PET-OMat-S (machine-learned potential) predicts that Ga9 Mn3 Y1 (C2/m, #12) (uniaxially strained by -1.5% along [001]) has an E<sub>strain</sub> of 1.291 meV atom⁻¹ and a uniaxial normal stress (compression negative) of -1.675 GPa.
CHGNet 0.3.0 (machine-learned potential) gives C5 Nb1 Si3 Ti1 (P3m1, #156) (uniaxially strained by +0.5% along [0001]) an E<sub>strain</sub> of 0.142 meV atom⁻¹ and a uniaxial normal stress (compression negative) of 0.622 GPa.
DFT-r2SCAN predicts that InAlTe2 (Cm) (+1.5% uniaxial strain along [100]) has an E<sub>strain</sub> of 0.954 meV atom⁻¹ and a uniaxial normal stress (compression negative) of 0.623 GPa.
DFT-PBEsol gives Au2InBi2 (P21/m) (+1.6% biaxial strain in the (100) plane) an E<sub>strain</sub> of 3.699 meV atom⁻¹ and an average in-plane normal stress (+ tensile, − compressive) of 1.422 GPa.
r2SCAN+D3(BJ) predicts that CH<sub>7</sub>P<sub>7</sub>O<sub>4</sub> (Pc, #7) (+1% (100) biaxial strain) has an E<sub>strain</sub> of 0.236 meV atom⁻¹ and an average in-plane normal stress (+ tensile, − compressive) of 0.241 GPa.
MACE-MPA-0 (machine-learned potential) predicts that ScHfCoNi (F-43m) (+2.25% shear strain between [001] and [110]) has an E<sub>strain</sub> of 1.225 meV atom⁻¹ and a shear stress of 1.108 GPa.
SevenNet-l3i5 (machine-learned potential) predicts that C3 Cr2 Mo2 (C2/m, #12) (uniaxially strained by -0.75% along [010]) has an E<sub>strain</sub> of 0.277 meV atom⁻¹ and a uniaxial normal stress (compression negative) of -1.150 GPa.
PET-OMat-S (machine-learned potential) gives Mg1 Nd1 O1 P1 (R-3m, #166) ((11-20) biaxial strain, ε<sub>∥</sub> = +1.6%, ε<sub>⊥</sub> = 0) an E<sub>strain</sub> of 5.718 meV atom⁻¹ and an average in-plane normal stress (+ tensile, − compressive) of 2.881 GPa.
DFT-r2SCAN predicts that Cs2 I6 Li1 Y1 (Fm-3m, #225) (uniaxially strained by +1% along [110]) has an E<sub>strain</sub> of 0.245 meV atom⁻¹ and a uniaxial normal stress (compression negative) of 0.201 GPa.
DFT-r2SCAN predicts that Ca3 Hf1 O8 Sr3 (C2/m, #12) (uniaxially strained by +2% along [001]) has an E<sub>strain</sub> of 2.813 meV atom⁻¹ and a uniaxial normal stress (compression negative) of 2.953 GPa.
DFT-PBEsol gives Ge2 Pb1 Si5 (Pmm2, #25) (uniaxially strained by +2.4% along [001]) an E<sub>strain</sub> of 3.699 meV atom⁻¹ and a uniaxial normal stress (compression negative) of 2.290 GPa.
DFT-r2SCAN predicts that CaSb (P63/mmc) (+1.5% biaxial strain in the (0001) plane) (remark: doubtful: the k-mesh, or the interpolation on it, may be too coarse) has an E<sub>strain</sub> of 4.328 meV atom⁻¹ and an average in-plane normal stress (+ tensile, − compressive) of 1.339 GPa.
DFT-PBEsol predicts that Au1 Co1 O2 (P6<sub>3</sub>/mmc, #194) (uniaxially strained by -1.5% along [0001]) has an E<sub>strain</sub> of 2.373 meV atom⁻¹ and a uniaxial normal stress (compression negative) of -4.750 GPa.
r2SCAN-L gives metacinnabar (HgS) (uniaxially strained by -1.2% along [111]) an E<sub>strain</sub> of 0.647 meV atom⁻¹ and a uniaxial normal stress (compression negative) of -0.612 GPa.
rigid-ion Morse (force field) gives BaTi2O5 (Pnma) (-0.75% biaxial strain in the (100) plane) an E<sub>strain</sub> of 0.900 meV atom⁻¹ and an average in-plane normal stress (+ tensile, − compressive) of -1.413 GPa.
DFT-PBEsol predicts that Co4 Mn1 Ti1 (F-43m, #216) (+3% (001) biaxial strain) has an E<sub>strain</sub> of 16.57 meV atom⁻¹ and an average in-plane normal stress (+ tensile, − compressive) of 7.271 GPa.